Simulation summary

- formation of the H2O⁺ fragment ion via e⁻ + Al(OH2) → Al + H2O⁺ + 2e⁻ in the gas phase: B2GP-PLYP-D3(BJ)//ωB97X-D3(BJ) (remark: not checked against measurements; a structure keeps a stray imaginary mode; the neutral has a lower form) thermochemical threshold at 0 K 12.78 eV
- production of O2CH⁻ plus TaCl4 by dissociative attachment of a free electron to vapor-phase TaCl4(O2CH): r2SCAN-D4//ωB97X-D3(BJ) (remark: not checked against measurements) thermochemical threshold at 0 K 0.88 eV
- gas-phase dissociative ionization e⁻ + SnH2(OMe) → SnH(OMe)⁺ + H + 2 e⁻: CCSD(T)//ωB97X-D3(BJ) (remark: not checked against measurements) thermochemical threshold at 0 K 10.09 eV
- the gas-phase dissociative ionization e⁻ + Ru(OH)3 → Ru(OH)2⁺ + OH + 2 e⁻: CCSD(T)//ωB97X-D3(BJ) (remark: not checked against measurements; a ground state's spin is unsure) thermochemical threshold at 0 K 11.76 eV
- the gas-phase dissociative ionization e⁻ + GeH2(vinyl) → GeH2⁺ (as loosely held pieces) + C2H3 + 2 e⁻: PBE0-D3(BJ)//ωB97X-D3(BJ) (remark: not checked against measurements) thermochemical threshold at 0 K 11.43 eV
- C2F4⁻ + F dissociation channel of electron attachment to an isolated C2F5 molecule, parent molecule: pentafluoroethyl radical: r2SCAN-D4//ωB97X-D3(BJ) (remark: not checked against measurements) thermochemical threshold at 0 K 3.22 eV
- gas-phase ion-pair formation e⁻ + HtBu-amd → CH3C(NH)NC(CH3)3⁻ + tBu⁺ + e⁻, parent molecule: N,N'-di-tert-butylacetamidine: PBE0-D3(BJ)//ωB97X-D3(BJ) (remark: not checked against measurements) thermochemical threshold at 0 K 7.89 eV
- e + AuCl(PF3) → Cl + Au(PF3)+ + 2e (dissociative ionization, gas phase): ωB97M-V//ωB97X-D3(BJ) (remark: not checked against measurements) thermochemical threshold at 0 K 11.65 eV
- GeBr2I⁻ + I dissociation channel of electron attachment to an isolated GeBr2I2 molecule: ωB97M-V//ωB97X-D3(BJ) (remark: not checked against measurements) thermochemical threshold at 0 K -1.58 eV
- dissociative electron ionisation of an isolated GeCl2Br molecule giving neutral GeCl2, Br⁺ and 2 outgoing electrons: B2GP-PLYP-D3(BJ)//ωB97X-D3(BJ) (remark: not checked against measurements) thermochemical threshold at 0 K 13.06 eV
- gas-phase dissociative electron attachment e⁻ + GeCl3(NEtMe) → GeCl2(NEtMe)⁻ + Cl: r2SCAN-D4//ωB97X-D3(BJ) (remark: not checked against measurements) thermochemical threshold at 0 K 0.78 eV
- reaction HCN(g) + e⁻ → H⁺(g) + CN⁻(g) + e⁻, parent molecule: hydrogen cyanide: ωB97M-V//ωB97X-D3(BJ) (remark: not checked against measurements) thermochemical threshold at 0 K 14.91 eV
- gas-phase dissociative electron attachment e⁻ + dmbd → CH3C(CH2)CCH2 + CH3⁻, parent molecule: 2,3-dimethyl-1,3-butadiene: ωB97M-V//ωB97X-D3(BJ) (remark: not checked against measurements) thermochemical threshold at 0 K 3.78 eV
- the gas-phase ion-pair formation e⁻ + MgCp2 → MgCp⁺ + Cp⁻ + e⁻: ωB97M-V//ωB97X-D3(BJ) (remark: not checked against measurements) thermochemical threshold at 0 K 8.18 eV
- dissociative ionization of gaseous TiCl2(OH)2 by electron impact to give TiCl2(OH) + OH⁺ + 2 e⁻: B2GP-PLYP-D3(BJ)//ωB97X-D3(BJ) (remark: not checked against measurements) thermochemical threshold at 0 K 17.40 eV
- ion-pair production in the gas phase (e + MoF5(SH) → MoF4(SH)⁺ + F⁻ + e): ωB97M-V//ωB97X-D3(BJ) (remark: not checked against measurements) thermochemical threshold at 0 K 9.31 eV
- process SnBrI2(g) + e⁻ → SnI2⁺(g, rearranged) + Br(g) + 2e⁻: PBE0-D3(BJ)//ωB97X-D3(BJ) (remark: not checked against measurements) thermochemical threshold at 0 K 10.32 eV
- e + HfHF3 → H + HfF3+ + 2e (dissociative ionization, gas phase): B2GP-PLYP-D3(BJ)//ωB97X-D3(BJ) (remark: not checked against measurements) thermochemical threshold at 0 K 11.38 eV
- dissociative electron ionisation of an isolated GaHBr molecule giving neutral GaBr, H⁺ and 2 outgoing electrons: B2GP-PLYP-D3(BJ)//ωB97X-D3(BJ) (remark: not checked against measurements) thermochemical threshold at 0 K 14.50 eV
- gas-phase dissociative ionization e⁻ + MgCp(SMe) → MgCp + SMe⁺ + 2 e⁻: ωB97M-V//ωB97X-D3(BJ) (remark: not checked against measurements) thermochemical threshold at 0 K 12.53 eV
- the gas-phase dissociative electron attachment e⁻ + RhOCl2 → RhCl2 + O⁻: CCSD(T)//ωB97X-D3(BJ) (remark: not checked against measurements; some of this molecule's thresholds have a large triples correction) thermochemical threshold at 0 K 2.27 eV
- gas-phase dissociative electron attachment e⁻ + InMe(tBu) → InMe⁻ + tBu: CCSD(T)//ωB97X-D3(BJ) (remark: not checked against measurements) thermochemical threshold at 0 K 0.53 eV
- the gas-phase ion-pair formation e⁻ + AsO → As⁺ + O⁻ + e⁻: r2SCAN-D4//ωB97X-D3(BJ) (remark: not checked against measurements; an atom's spin-orbit lowering may be too small) thermochemical threshold at 0 K 13.44 eV
- the gas-phase ion-pair formation e⁻ + SbClBr2 → SbClBr⁺ + Br⁻ + e⁻: B2GP-PLYP-D3(BJ)//ωB97X-D3(BJ) (remark: not checked against measurements) thermochemical threshold at 0 K 7.69 eV